Co5 Fe4 in #139 by DFT-PBEsol → density of states within about 0.2 eV of the Fermi energy 0.872 states/eV per atom, DOS spin polarization near E_F -65.98 %, VRH shear modulus G 103.2 GPa, Young's modulus E in the Hill approximation 268.0 GPa, c11 300.4 GPa, c12 183.1 GPa
cubic scandium oxide in #206, O-site H, 1/24 substitution by MACE-MPA-0 (machine-learned potential) → energy of substitution 4.92 eV
In6 N8 Si1 Zn1 in #111, Si-site Sb, 1/4 substitution by SOGGA (remark: doubtful: it includes the strain energy of another functional's geometry) → energy of substitution 3.96 eV
Ba2 Bi2 In2 P1 in #12, Bi-site Sb, 1/8 substitution by DFT-r2SCAN → density of states within about 0.4 eV of the Fermi energy 0.290 states/eV per atom
ordered MoSSe₀.₅Te₀.₅ in #12, nanosheet, thickness of 3 layers by r2SCAN+D3(BJ) → calculated energy band gap 0.87 eV
wolframite-type MgMoO4 in P2/c, Si substituting for Mg, 12.5% Si by DD-r2SCANH → calculated energy gap between occupied and unoccupied states 2.418 eV, total spin moment m_s of the cell 2 μB, largest local magnetic moment (spin contribution) 0.530 μB
Al8 Fe4 Np1 in #139 by DFT-PBEsol → largest local magnetic moment (spin contribution) 3.140 μB
Ca1 Ge1 Zn1 in #157, neutral Zn-on-Ge antisite defect (3-fold site), simulation box of 27 atoms by DFT-r2SCAN → density of states within about 0.4 eV of the Fermi energy 0.209 states/eV per atom
CaNi2In2 in C2/m, (010) surface, 8.0 Å film by DFT-r2SCAN → WF 3.80 eV
Ag1 Al1 in #11, neutral Ne interstitial, 32-atom supercell, Ag-rich conditions by r2SCAN+rVV10 (remark: doubtful: it includes the strain energy of another functional's geometry) → formation energy E_f 4.03 eV
PdCoGe in P-62m, Fe substituting for Co, 1 in 9 by DFT-r2SCAN (remark: not the ground state; doubtful: the cells may differ in a second way, such as a distortion that only some of them made, so their differences needn't come from the stated change) → energy of substitution -0.38 eV
(112̄0) Ag1 Te6 Ti3 surface in #148, 13.1 Å slab by DFT-r2SCAN → WF 5.08 eV